First-principles data

formula	symmetry	functional	magnetic moment [μB/atom]
Mn(H2PO4)2·4H2O	P-1	r2SCAN+U+rVV10	0.00
PuAlPbO6	No. 163	r2SCAN	0.00
TaFeCaO5	No. 15	r2SCAN+U	0.00
Ga5InAc3O14	No. 150	r2SCAN	0.04
Sr2NiIrO6	P21/c	r2SCAN+U	0.00
SCBO	No. 121	r2SCAN	0.00
Ga10FeLa2	No. 139	r2SCAN	0.00
TlCr2Se4	P2/m	r2SCAN+rVV10	0.75
Gd3YO6	Cmc21	r2SCAN	0.00
Ga2FeHf6	No. 189	r2SCAN	0.00
MnSO4F	No. 15	r2SCAN+U	0.00
CoSc6P2	No. 189	r2SCAN	0.40
Pa2Li3NaS6	No. 12	r2SCAN	0.00
AlNiV	No. 63	r2SCAN	0.00
Rh3PbO6	No. 65	r2SCAN	0.03
NbCr3Cu2S8	No. 53	r2SCAN	0.00
Sr3Cu2Al2	Pbcm	r2SCAN	0.04
Sn4Ga2Mn6Zr	No. 191	r2SCAN	0.00
C14H16N2NiO6	No. 14	r2SCAN+rVV10	0.05
FeCeKSe3	No. 63	r2SCAN+rVV10	0.00
Al6Mn	No. 63	r2SCAN	0.00
FeCr3	No. 65	r2SCAN	0.00
Li2VOF4	Cc	r2SCAN+U	0.12
PtNiLa3	No. 11	r2SCAN	0.02
Rh2Ni3Ti4	No. 12	r2SCAN	0.11
Pt3LaBa4O12	No. 12	r2SCAN	0.05
Ir3AcRa4O12	No. 12	r2SCAN	0.00
RhMn2I6	No. 12	r2SCAN+U+rVV10	0.00
RaGdCuS3	Cmcm	r2SCAN	0.00
IrNiCa2	No. 160	r2SCAN+rVV10	0.00
Al3RuSc12	No. 123	r2SCAN	0.02
VCs2At5	No. 42	r2SCAN+rVV10	0.00